| Formula | Symmetry | Theory | Elastic constant C44 [GPa] | ν (Hill average) | Polycrystalline P-wave velocity [km s⁻¹] | Isotropic aggregate VS [km s⁻¹] | Debye temperature (elastic) [K] |
|---|---|---|---|---|---|---|---|
| Cu2Ni3Ge2 | R-3m | MACE-MPA-0 (machine-learned potential) | 34.30 | 0.365 | 4.800 | 2.212 | 318.8 |